DFT results

Si dangling bond (backed by two N and one O) with As in place of the Si near the interface of SiO2 on Si3N4, 0.7 Å into the a-Si$_3$N$_4$ from interface 2 by TASK (remark: one site in one model; shallow levels aren't counted) → most stable defect charge state with the Fermi energy at the amorphous Si$_3$N$_4$ valence-band edge 0.00 e, charge state of lowest formation energy at the conduction band minimum of amorphous Si$_3$N$_4$ -2 e